1. Al2NbZr3C2 (space group P3m1), at the lattice parameters of Zr3NbIn2C2: DFT-HSE06 DOS within ~0.2 eV of E_F 0.269 states/eV per atom
2. WN (space group I41md): DFT-PBEsol DOS within ~0.2 eV of E_F 0.373 states/eV per atom, average electron speed at the Fermi level 5.937 10⁵ m/s
3. VHf2Se4Te2 (space group C2/m), at p = 6 GPa: rev-vdW-DF2 DOS within ~0.2 eV of E_F 0.506 states/eV per atom, spin polarisation in the vicinity of the Fermi level 47.20 %, max. atomic spin moment m_s 1.259 Bohr magnetons
4. Zn2CuCaSe4 (space group I-42m): TASK DOS within ~0.2 eV of E_F 0.984 states/eV per atom
5. La3B2C2N2 (space group C2/m): HSE12 DOS within ~0.2 eV of E_F 0.159 states/eV per atom
6. Pd2ZrBaSb2 (space group P-3m1), biaxial ε_∥ = +3%, (0001) plane: DFT-r2SCAN DOS within ~0.2 eV of E_F 0.523 states/eV per atom, E_strained − E_unstrained 24.01 meV atom⁻¹, average of the two in-plane principal stresses (tension taken as positive) 4.845 GPa
7. B11 TiAu (space group P4/nmm), +0.8% uniaxial strain along [001]: vdW-DF DOS within ~0.2 eV of E_F 0.545 states/eV per atom, average electron speed at the Fermi level 3.967 10⁵ m/s
8. Mg3Pd2Y (space group P6/mmm), at the lattice parameters of YNi2Mg3: r2SCAN-L DOS within ~0.2 eV of E_F 0.568 states/eV per atom
9. Cu2Y2Li (space group P4/mbm), at p = 8 GPa: HISS (remark: doubtful) DOS within ~0.2 eV of E_F 0.631 states/eV per atom
10. InSb (space group C2/m): r2SCAN+D3(BJ) DOS within ~0.2 eV of E_F 0.501 states/eV per atom, average electron speed at the Fermi level 11.91 10⁵ m/s
11. MoKCsBr6 (space group F-43m), at the lattice parameters of CsKUBr6: DFT-r2SCAN DOS within ~0.2 eV of E_F 0.752 states/eV per atom, spin polarisation in the vicinity of the Fermi level 100 %, max. atomic spin moment m_s 1.815 Bohr magnetons
12. Co2MnAl4 (space group I4mm): DFT-PBEsol (remark: not the ground state; doubtful) DOS within ~0.2 eV of E_F 0.649 states/eV per atom, Voigt–Reuss–Hill shear modulus 68.90 GPa, aggregate Young's modulus Y (VRH) 178.1 GPa, VRH Poisson's ratio 0.293, longitudinal sound velocity v_l (polycrystalline) 6.676 km/s, shear sound speed (polycrystalline) 3.614 km/s